crystal & space group & method & result \\
\hline
K3U2VTe6 & C2/m & r²SCAN+rVV10 & hole effective mass along the b axis 0.84 m₀; m* of holes at 10° from the normal to (100) 3.5 m₀; hole effective mass at 10° from the c axis 10 m₀ \\
MgRuNbO6 & P42nm & DFT-r2SCAN & ab-plane hole mass 3.2 m₀; c-axis hole effective mass 3.8 m₀ \\
CsLiPdF6 & P312 & DFT-r2SCAN & ab-plane hole mass 13 m₀; c-axis hole effective mass 17 m₀ \\
BaAlBO4 & Cm & DFT-r2SCAN & hole effective mass along the b axis 1.1 m₀; hole effective mass at 13° from the a axis 2.0 m₀; hole effective mass at 13° from the c* axis 13 m₀ \\